Computed values

MS2 run on ordered PtNiGe0.5Si1.5 (Pm) finished: density of states N(E) averaged over approximately EF ± 0.2 eV = 0.260 states/eV per atom
DFT-PBEsol run on NaCl-type LaTe finished: density of states N(E) averaged over approximately EF ± 0.2 eV = 0.683 states/eV per atom, average vF = 6.760 10⁵ m/s, orientationally averaged unscreened plasma frequency = 5.056 eV, orientationally averaged ρλ figure of merit = 13.63 10⁻¹⁶ Ω m²
DFT-PBE run on ordered K0.5Na0.5Co2Se2 (C2/m), -0.75% biaxial strain in the (001) plane finished: density of states N(E) averaged over approximately EF ± 0.2 eV = 0.793 states/eV per atom, spin polarization near EF = 29.22 %, largest single-site spin moment (m_max) = 0.926 μ_B, E_strained − E_unstrained = 0.663 meV atom⁻¹, average in-plane normal stress (+ tensile, − compressive) = -0.633 GPa
DFT-r2SCAN run on Ti3Zn (Pmm2) finished: density of states N(E) averaged over approximately EF ± 0.2 eV = 0.857 states/eV per atom, average vF = 1.597 10⁵ m/s
DFT (LDA) run on ordered Cd0.5Zn0.5O (P4/mmm) finished: density of states N(E) averaged over approximately EF ± 0.2 eV = 0.080 states/eV per atom
DFT-PBEsol run on TaNbCo6 (P-6m2), +2.4% uniaxial strain along [1-100] finished: density of states N(E) averaged over approximately EF ± 0.2 eV = 0.980 states/eV per atom, E_strained − E_unstrained = 6.821 meV atom⁻¹, uniaxial stress (tension positive) = 7.766 GPa
SCAN run on CdPbAs2 (P-4m2) (remark: doubtful) finished: density of states N(E) averaged over approximately EF ± 0.2 eV = 0.136 states/eV per atom
DFT-PBEsol run on ZrAl2 (Fddd) finished: density of states N(E) averaged over approximately EF ± 0.2 eV = 0.826 states/eV per atom